{"formula": "CN", "sg": "Pnnm", "case": "+0.5% (010) biaxial strain", "xc": "DFT-r2SCAN", "lowest zone-center optical phonon frequency (negative if imaginary) [1/cm]": 286.8, "Tr(κL)/3 at room temperature [W/(m·K)]": 456.6, "average lattice thermal conductivity of the isotopically pure crystal at room temperature [W/(m·K)]": 466.4}
{"formula": "Zn2CdMgS4", "sg": "P-42m", "xc": "DFT-r2SCAN", "εs": 8.1}
{"formula": "VWTa2C2", "sg": "Pm", "xc": "DFT-r2SCAN", "intrinsic resistivity at 300 K [micro-ohm cm]": 19.3}
{"formula": "InSiTe2S", "sg": "C2", "case": "at 2 GPa", "xc": "rVV10", "remark": "doubtful: the gap is so narrow that the bands may be crossed or inverted", "calculated VBM–CBM gap [eV]": 0.13}
{"formula": "NiTe5", "sg": "P2/m", "xc": "HISS", "volume per atom [Å^3/atom]": 28.3}
{"formula": "zinc-blende beryllium selenide", "xc": "DFT-r2SCAN", "εs": 7.5}
{"formula": "PbRuTaLi", "sg": "F-43m", "xc": "DD-r²SCANH", "calculated smallest direct gap [eV]": 1.751}
{"formula": "CaPb2AsBr2Cl", "sg": "P4/mmm", "xc": "DFT (LDA)", "compression modulus [GPa]": 43}